Computed values

| Compound | Functional | Remark | Result |
|---|---|---|---|
| NiB(010) on a K2Pt(110) substrate | r2SCAN+rVV10 with HSE06 band edges | this method failed a lab check: a barrier's change between two metals on one substrate | electron barrier 0.50 eV; hole barrier 1.32 eV |
| Pm-3m PdCu3(100) on P4/nmm BaHfN2(001) | r2SCAN+rVV10 with HSE06 band edges | this method failed a lab check: a barrier's change between two metals on one substrate | electron barrier 1.19 eV; hole barrier 0.95 eV |
| Cu2Sb contact on SiGe(100) | r2SCAN with HSE06 band edges | this method failed its lab check | electron barrier 0.75 eV; hole barrier 0.29 eV |
| ScIr contact on 4H-SiC(000-1) | r2SCAN with HSE06 band edges | this method failed its lab check | electron barrier 1.48 eV; hole barrier 1.66 eV |
| Ti2AlC(0001) on a Li3As(0001) substrate | r2SCAN+rVV10 with HSE06 band edges | this method failed a lab check: a barrier's change between two metals on one substrate | electron barrier -0.33 eV; hole barrier 1.41 eV |
| Bi(0001) on NaCl(001) (rock salt structure) | r2SCAN+rVV10 with HSE06 band edges | - | electron barrier 3.05 eV |
| amorphous Zn0.7Al0.3O1.15 on GaN | r2SCAN with hybrid band edges | a learned potential made the glass; this method failed a lab check: barrier for electrons | electron barrier 0.379 eV |
| NiAs contact on O-terminated diamond(100) | r2SCAN with HSE06 band edges | this method failed its lab check | electron barrier 2.85 eV; hole barrier 2.45 eV |
| Fm-3m TiN(100) on Pmc21 AlGaN2(010) [wurtzite (10-10)] | r2SCAN+rVV10 with HSE06 band edges | this method failed a lab check: a barrier's change between two metals on one substrate | electron barrier 1.82 eV; hole barrier 2.57 eV |
| Ti3Sb contact on H-terminated diamond(100) | r2SCAN with HSE06 band edges | this method failed its lab check | electron barrier 4.89 eV; hole barrier 0.40 eV |
| TaN(11-20) [P-6m2] on a Sr3V2O8(0001) substrate | r2SCAN+rVV10 with HSE06 band edges | this method failed a lab check: a barrier's change between two metals on one substrate | electron barrier 0.52 eV; hole barrier 4.71 eV |
| WSi2/Si interface with WSi2(110) ∥ Si(001) | r2SCAN meta-GGA | an idealized interface; this method failed its lab check | electron barrier 0.59 eV; hole barrier 0.19 eV |